First-principles data

r2SCAN run on Pd6Ge2As in P31m, Si substituting for Ge, 1 in 12 finished: lattice constant a = 6.802 Å, lattice constant c = 3.391 Å, mean distance from the doped site to its 9 nearest neighbours = 2.567 Å, change in volume per atom = -0.251 %